Computed values

When the etch step (*Ge)3GeCl + H2O(g) → (*Ge)2GeCl(OH) + *GeH (H2O breaking the Ge-Ge back bond) on Ge(111), with one H on each top Ge atom (1.25 nm² cell) is calculated with transition-state theory on RPBE//r2SCAN+rVV10 (remark: r2SCAN+rVV10 missed its lab check on barriers), the log10 of the reaction rate per free site (s⁻¹) from the gas at 1 Torr and 25 °C is -38.1, the log10 of the reaction rate per free site (s⁻¹) from the gas at 1 Torr and 250 °C is -20.8 and the log10 of the reaction rate per free site (s⁻¹) from the gas at 1 Torr and 600 °C is -11.5.

We ran transition-state theory on rev-vdW-DF2//r2SCAN+rVV10 on the reaction N-AlMeCl* + NH2 → N-AlMe(NH2)* + Cl (ligand's substitution by a radical; following N-H* + AlMe2Cl → N-AlMeCl* + CH4; the grafted Al is bonded to one N and one NH2 of the surface) on AlN(10-10), with one NH2 on each top Al and one H on each top N (0.93 nm² cell) (remark: not checked against measurements; the products lie above the transition state) and found that its log10 of the reaction rate per free site (s⁻¹) from the gas phase at 1 Torr and 100 °C is -2.2, its log10 of the reaction rate per free site (s⁻¹) from the gas phase at 1 Torr and 200 °C is -1.4, its log10 of the reaction rate per free site (s⁻¹) from the gas phase at 1 Torr and 300 °C is -0.8, its log10 of the reaction rate per free site (s⁻¹) from the gas phase at 1 Torr and 400 °C is -0.3, its log10(k/s⁻¹) from the adsorbed state at 100 °C is 3.5 and its log10(k/s⁻¹) from the adsorbed state at 200 °C is 4.8.

When the etch step (*Si)2(*SiH)Si• + IF5(g) → (*Si)2(*SiH)SiF + IF4(g) (the dangling bond taking F from IF5) on Si(100)-2×1 with the dangling bond of every dimer atom saturated by one H (simulation box with 1.18 nm² in-plane area) is calculated with transition-state theory on rev-vdW-DF2//r2SCAN+rVV10 (remark: r2SCAN+rVV10 missed its lab check on barriers; semilocal DFT tends to lower or remove radicals' barriers), the log10 of the reaction rate per free site in s⁻¹ from the gas phase at 1 Torr and 600 °C is 4.4.

We ran transition-state theory on RPBE//r2SCAN+rVV10 on the reaction O-H* + SiMe2Cl2 → O-SiMe2Cl* + HCl (first ligand exchange) on OH-functionalized amorphous SiO2 (4.1 groups/nm²) (simulation box cross-sectional area: 1.45 nm2) (remark: r2SCAN+rVV10 missed its lab check on barriers; one patch of a glass that a learned potential made) and found that its log10 of the reaction rate per free site (s⁻¹) from the gas phase at 1 Torr and 100 °C is -19.0, its log10 of the reaction rate per free site (s⁻¹) from the gas phase at 1 Torr and 200 °C is -14.9, its log10 of the reaction rate per free site (s⁻¹) from the gas phase at 1 Torr and 300 °C is -12.2 and its log10 of the reaction rate per free site (s⁻¹) from the gas phase at 1 Torr and 400 °C is -10.3.

When the etch step (*N)3Si(NH2) + HF(g) → (*N)2SiF(NH2) + *NH (HF breaking the Si-N back bond) on β-phase Si3N4 (10-10) surface functionalized with NH2 at 4.5 groups/nm² and NH at 4.5 groups/nm² (simulation box with 1.32 nm² in-plane area) is calculated with transition-state theory on HSE06-D3(BJ)//r2SCAN+rVV10 with a ωB97M-V cluster correction (remark: r2SCAN+rVV10 missed its lab check on barriers; a higher saddle may lie on the way), the log10 of the reaction rate per free site in s⁻¹ from the gas phase at 1 Torr and 250 °C is -7.3, the log10 of the reaction rate per free site in s⁻¹ from the gas phase at 1 Torr and 600 °C is -3.3, the log10(k/s⁻¹) for barrier crossing from the adsorbed state at 25 °C is -18.5, the log10(k/s⁻¹) for barrier crossing from the adsorbed state at 250 °C is -5.0 and the log10(k/s⁻¹) for barrier crossing from the adsorbed state at 600 °C is 2.1.

When the reaction O-Sn(iPr)(NMe2)2* + H2O → O-Sn(iPr)(NMe2)(OH)* + HNMe2 (co-reactant's ligand exchange; following O-H* + Sn(iPr)(NMe2)3 → O-Sn(iPr)(NMe2)2* + HNMe2; the grafted Sn is bonded to one O of the surface) on hydroxylated rutile SnO2(110) with 4.7 terminal OH and 4.7 bridging OH per nm² (slab model with a 1.29 nm² lateral cell) is calculated with transition-state theory on RPBE//r2SCAN+rVV10 (remark: r2SCAN+rVV10 missed its lab check on barriers; a lower path may exist; sensitive to the slab's thickness), the log10 of the reaction rate per free site in s⁻¹ from the gas at 1 Torr and 100 °C is -2.4, the log10 of the reaction rate per free site in s⁻¹ from the gas at 1 Torr and 200 °C is -1.5, the log10 of the reaction rate per free site in s⁻¹ from the gas at 1 Torr and 300 °C is -0.9, the log10 of the reaction rate per free site in s⁻¹ from the gas at 1 Torr and 400 °C is -0.4, the log10(k/s⁻¹) from the adsorbed state at 100 °C is 5.4 and the log10(k/s⁻¹) from the adsorbed state at 200 °C is 6.8.

When the reaction CoCp(CO)2 → Co(C5H5)(CO)* + CO* (dissociative adsorption) on bare Al(111) surface (slab model with a 1.10 nm² lateral cell) is calculated with transition-state theory on RPBE//r2SCAN+rVV10 (remark: r2SCAN+rVV10 missed its lab check on barriers; a higher saddle may lie on the way), the log10 of the reaction rate per free site in s⁻¹ from the gas at 1 Torr and 300 °C is -7.9, the log10 of the reaction rate per free site in s⁻¹ from the gas at 1 Torr and 400 °C is -6.6 and the log10(k/s⁻¹) from the adsorbed state at 100 °C is 0.2.

When the ligand transfer F* + SOCl2 → Cl* + SOFCl, which hands Cl to a top Ga atom (originally bonded to 5 F) on GaF3(01-12) at its fivefold site (periodic surface cell, 2.01 nm² in area) is calculated with transition-state theory on r2SCAN+rVV10 (remark: this method missed its lab check on barriers; the barrier may be largely the molecule's release from another site; the products lie above the transition state), the log10 of the reaction rate per free site (s⁻¹) from the gas at 1 Torr and 350 °C is 3.5, the log10(k/s⁻¹) from the adsorbed state at 150 °C is 1.7, the log10(k/s⁻¹) from the adsorbed state at 250 °C is 3.8 and the log10(k/s⁻¹) from the adsorbed state at 350 °C is 5.2.

We ran transition-state theory on RPBE//r2SCAN+rVV10 on the etch step H(g) → H (on the site's own Si), with the surface's Si-Ge parted (the first reaction of H• near the Si-Ge back bond of (*Ge)(*GeCl)(*Si)SiCl) on Si0.5Ge0.5(100)-(2×1), with one Cl on each dimer atom (1.22 nm² cell) (remark: r2SCAN+rVV10 missed its lab check on barriers; another bond may react more easily; one random arrangement of the alloy; semilocal DFT tends to lower or remove radicals' barriers; the saddle may be that of another motion) and found that its log10 of the reaction rate per free site (s⁻¹) from the gas at 1 Torr and 25 °C is 2.6, its log10 of the reaction rate per free site (s⁻¹) from the gas at 1 Torr and 250 °C is 3.8 and its log10 of the reaction rate per free site (s⁻¹) from the gas at 1 Torr and 600 °C is 4.5.

We ran transition-state theory on HSE06-D3(BJ)//r2SCAN+rVV10 on the reaction CoCp(CO)2 → Co(C5H5)(CO)* + CO (neutral ligand's displacement) on α-Al2O3(0001), hydroxylated, 15.3 bridging OH groups/nm² (slab model with a 1.37 nm² lateral cell) (remark: not checked against measurements; a spin crossing wasn't calculated; a structure isn't fully relaxed; its electronic state is in doubt) and found that its log10 of the reaction rate per free site in s⁻¹ from the gas at 1 Torr and 100 °C is -7.3, its log10 of the reaction rate per free site in s⁻¹ from the gas at 1 Torr and 200 °C is -5.5, its log10 of the reaction rate per free site in s⁻¹ from the gas at 1 Torr and 300 °C is -4.3, its log10 of the reaction rate per free site in s⁻¹ from the gas at 1 Torr and 400 °C is -3.5, its log10(k/s⁻¹) from the adsorbed state at 100 °C is -5.3 and its log10(k/s⁻¹) from the adsorbed state at 200 °C is -1.3.